First-principles data

According to the Bethe-Salpeter equation (on r2SCAN's bands), KSrSF in P4/mmm, no. 123 has a BSE binding energy of the lowest singlet exciton of 0.752 eV, an energy of the first bright exciton relative to the lowest singlet exciton of 0.000 meV, a total oscillator strength of the first bright excitonic transition of 1.60 per nm³, a polarization-maximized oscillator strength of the lowest bright excitonic transition of 2.4 per nm³ and a singlet–triplet energy gap ΔE_ST of 160.0 meV.
According to the Bethe-Salpeter equation (on r2SCAN's bands), NaLi4InO4 in P2/m has a BSE binding energy of the lowest singlet exciton of 0.703 eV, an energy of the first bright exciton relative to the lowest singlet exciton of 0.000 meV, a total oscillator strength of the first bright excitonic transition of 1.44 per nm³, a polarization-maximized oscillator strength of the lowest bright excitonic transition of 4.3 per nm³ and a singlet–triplet energy gap ΔE_ST of 163.7 meV.
According to the Bethe-Salpeter equation (on r2SCAN's bands), SnSO4 in C2/c has a BSE binding energy of the lowest singlet exciton of 0.623 eV, an energy of the first bright exciton relative to the lowest singlet exciton of 287 meV, an offset above S_1 of the lowest singlet exciton that is not optically dark of 287 meV, a total oscillator strength of the first bright excitonic transition of 0.58 per nm³, a polarization-maximized oscillator strength of the lowest bright excitonic transition of 1.7 per nm³ and a singlet–triplet energy gap ΔE_ST of 636.6 meV.
According to the Bethe-Salpeter equation (on r2SCAN's bands), Li24(PO3)(PO4)7 in Cm, no. 8 (gap: G0W0) has a BSE binding energy of the lowest singlet exciton of 1.784 eV, a total oscillator strength of the first bright excitonic transition of 0.36 per nm³, a polarization-maximized oscillator strength of the lowest bright excitonic transition of 1.1 per nm³ and a singlet–triplet energy gap ΔE_ST of 1427.0 meV.
According to the Bethe-Salpeter equation (on r2SCAN's bands), SrHF in P-62m, no. 189 has a BSE binding energy of the lowest singlet exciton of 0.912 eV, an energy of the first bright exciton relative to the lowest singlet exciton of 0.000 meV, an offset above S_1 of the lowest singlet exciton that is not optically dark of 0.000 meV, a total oscillator strength of the first bright excitonic transition of 5.21 per nm³, a polarization-maximized oscillator strength of the lowest bright excitonic transition of 7.8 per nm³ and a singlet–triplet energy gap ΔE_ST of 413.8 meV.
According to the Bethe-Salpeter equation (on r2SCAN's bands), tetragonal BaSnF4 has a BSE binding energy of the lowest singlet exciton of 0.938 eV, an energy of the first bright exciton relative to the lowest singlet exciton of 0.000 meV, a total oscillator strength of the first bright excitonic transition of 6.46 per nm³, a polarization-maximized oscillator strength of the lowest bright excitonic transition of 9.7 per nm³ and a singlet–triplet energy gap ΔE_ST of 594.6 meV.
According to the Bethe-Salpeter equation (on r2SCAN's bands), CaMgNH in P3m1, no. 156 (gap: G0W0) has a BSE binding energy of the lowest singlet exciton of 0.245 eV, an energy spacing from the lowest singlet (S_1) to the first bright excitonic state of 0.000 meV, a total oscillator strength of the first bright excitonic transition of 0.70 per nm³ and a polarization-maximized oscillator strength of the lowest bright excitonic transition of 1.0 per nm³.
At the the Bethe-Salpeter equation (on r2SCAN's bands) level, MgWO4 in P2/c, no. 13 (gap: G0W0) shows a BSE binding energy of the lowest singlet exciton of 1.374 eV, an energy of the first bright exciton relative to the lowest singlet exciton of 0.000 meV, an offset above S_1 of the lowest singlet exciton that is not optically dark of 0.000 meV, a total oscillator strength of the first bright excitonic transition of 0.84 per nm³, a polarization-maximized oscillator strength of the lowest bright excitonic transition of 2.5 per nm³ and a singlet–triplet energy gap ΔE_ST of 354.6 meV.
At the the Bethe-Salpeter equation (on r2SCAN's bands) level, monoclinic Li2ZrO3 shows a BSE binding energy of the lowest singlet exciton of 0.625 eV, an energy of the first bright exciton relative to the lowest singlet exciton of 0.000 meV, an offset above S_1 of the lowest singlet exciton that is not optically dark of 0.000 meV, a total oscillator strength of the first bright excitonic transition of 0.46 per nm³, a polarization-maximized oscillator strength of the lowest bright excitonic transition of 1.4 per nm³ and a singlet–triplet energy gap ΔE_ST of 101.2 meV.
According to the Bethe-Salpeter equation (on r2SCAN's bands), LiCaN in F-43m has a BSE binding energy of the lowest singlet exciton of 0.461 eV, an energy of the first bright exciton relative to the lowest singlet exciton of 69 meV, a total oscillator strength of the first bright excitonic transition of 3.41 per nm³ and a singlet–triplet energy gap ΔE_ST of 10.5 meV.
At the the Bethe-Salpeter equation (on r2SCAN's bands) level, Cs2AgRhF6 in Fm-3m shows a BSE binding energy of the lowest singlet exciton of 2.676 eV and a singlet–triplet energy gap ΔE_ST of 565.5 meV.
At the the Bethe-Salpeter equation (on r2SCAN's bands) level, tetragonal scheelite BiVO4 in I41/a, no. 88 shows a BSE binding energy of the lowest singlet exciton of 0.315 eV, an energy of the first bright exciton relative to the lowest singlet exciton of 0.000 meV, a total oscillator strength of the first bright excitonic transition of 4.30 per nm³ and a singlet–triplet energy gap ΔE_ST of 54.6 meV.